Formula; Space group; Case; Theory; Remark; Result
M'-type yttrium tantalate; -; Sn_Ta; r2SCAN, against HSE06's band edges; -; "acceptor CTL w.r.t. VBM 1.30 eV; deepest defect level measured from the nearest band edge 1.30 eV"
Cd2HgS3; Cc; Cu_Cd; r2SCAN+rVV10, against HSE06's band edges; -; "acceptor CTL w.r.t. VBM 0.94 eV; deepest defect level measured from the nearest band edge 0.58 eV"
S12A7; I-4; Zn_Al; r2SCAN, against HSE06's band edges; -; "acceptor CTL w.r.t. VBM 1.22 eV; deepest defect level measured from the nearest band edge 1.22 eV; defect PL peak position 0.39 eV; classical carrier capture barrier ΔEb 0.03 eV"
tetraarsenic triselenide; Pnma; Ga_As; r2SCAN+rVV10, against HSE06's band edges; -; "acceptor CTL w.r.t. VBM 1.38 eV; deepest defect level measured from the nearest band edge 0.66 eV"
Pb3TiO5; P21; In on Ti's site; r2SCAN, against HSE06's band edges; -; "acceptor CTL w.r.t. VBM 0.61 eV; defect PL peak position 2.12 eV; classical carrier capture barrier ΔEb 1.35 eV"
Bi2Se3O10; C2/c; P_Se; r2SCAN, against HSE06's band edges; -; "acceptor CTL w.r.t. VBM 1.16 eV; deepest defect level measured from the nearest band edge 1.16 eV"
In3Hg2Ag3Te8; P-4; F_i; a hydrogen-like model (on r2SCAN+rVV10's band mass); a hydrogen-like estimate; "acceptor CTL w.r.t. VBM 0.02 eV; deepest defect level measured from the nearest band edge 0.02 eV"
Be2CdSe3; Fdd2; Sb_Se; r2SCAN, against HSE06's band edges; -; "acceptor CTL w.r.t. VBM 1.38 eV; deepest defect level measured from the nearest band edge 1.38 eV"
wurtzite indium arsenide; -; Cd_In; a hydrogen-like model (on r2SCAN's band mass); a hydrogen-like estimate; "acceptor CTL w.r.t. VBM 0.04 eV; deepest defect level measured from the nearest band edge 0.04 eV"
15R-zinc sulfide; -; Cu_Zn; r2SCAN, against HSE06's band edges; -; "acceptor CTL w.r.t. VBM 1.16 eV; deepest defect level measured from the nearest band edge 1.16 eV"
MgC20N2F28; P-1; Na_Mg; r2SCAN+rVV10, against HSE06's band edges; -; "acceptor CTL w.r.t. VBM 1.76 eV; deepest defect level measured from the nearest band edge 1.76 eV; defect PL peak position 2.94 eV; classical carrier capture barrier ΔEb 6.02 eV"
AlCdAsSe; R3m; Na_Cd; r2SCAN+rVV10, against HSE06's band edges; -; "acceptor CTL w.r.t. VBM 0.61 eV; deepest defect level measured from the nearest band edge 0.61 eV"
kesterite ZnCu2GeTe4; -; F_i; a hydrogen-like model (on r2SCAN's band mass); a hydrogen-like estimate; "acceptor CTL w.r.t. VBM 0.02 eV; deepest defect level measured from the nearest band edge 0.02 eV"
cotunnite HfO2; Pnma; Mn on Hf's site; r2SCAN, against HSE06's band edges; -; acceptor CTL w.r.t. VBM 2.08 eV
Ga2Ag2Te3S; C2; Ge_S; r2SCAN+rVV10, against HSE06's band edges; -; "acceptor CTL w.r.t. VBM 0.84 eV; deepest defect level measured from the nearest band edge 0.60 eV"
Ag2GeS3; Cmc2_1; Cr_Ge; r2SCAN, against HSE06's band edges; -; "acceptor CTL w.r.t. VBM 1.29 eV; deepest defect level measured from the nearest band edge 0.35 eV; defect PL peak position 1.01 eV"
2H-tungsten diselenide; -; Sb_Se; a hydrogen-like model (on r2SCAN+rVV10's band mass); a hydrogen-like estimate; "acceptor CTL w.r.t. VBM 0.09 eV; deepest defect level measured from the nearest band edge 0.09 eV"
BeCd4Te5; I-4; Na_Be; r2SCAN+rVV10, against HSE06's band edges; -; "acceptor CTL w.r.t. VBM 0.27 eV; deepest defect level measured from the nearest band edge 0.27 eV"
ordered Mg0.75Zn0.25Te; P-43m; Ag_Zn; r2SCAN+rVV10, against HSE06's band edges; -; "acceptor CTL w.r.t. VBM 0.82 eV; deepest defect level measured from the nearest band edge 0.82 eV"
AgP15; P-1; Ir_P; r2SCAN+rVV10, against HSE06's band edges; -; "acceptor CTL w.r.t. VBM 1.15 eV; deepest defect level measured from the nearest band edge 0.50 eV; defect PL peak position 1.04 eV; classical carrier capture barrier ΔEb 2.53 eV"
Mg3Se2S; Cc; Ag_Mg; r2SCAN+rVV10, against HSE06's band edges; -; "acceptor CTL w.r.t. VBM 1.66 eV; deepest defect level measured from the nearest band edge 1.66 eV"
4H-silicon carbide; -; Ga_Si; r2SCAN, against HSE06's band edges; -; "acceptor CTL w.r.t. VBM 0.37 eV; deepest defect level measured from the nearest band edge 0.37 eV"
wurtzite indium phosphide; -; Si_P; r2SCAN, against HSE06's band edges; -; "acceptor CTL w.r.t. VBM 0.14 eV; deepest defect level measured from the nearest band edge 0.14 eV"
chalcopyrite copper aluminum ditelluride; -; P_Te; a hydrogen-like model (on r2SCAN's band mass); a hydrogen-like estimate; "acceptor CTL w.r.t. VBM 0.06 eV; deepest defect level measured from the nearest band edge 0.06 eV"